DFT results

ordered ZnInSe1.5S0.5 [No. 123] by DFT (r2SCAN) (remark: doubtful: the cell and its end members may not have kept one structure) -> energy of mixing from In4Se3S and Zn4Se3S in the Pm-3m structure 11.60 meV/atom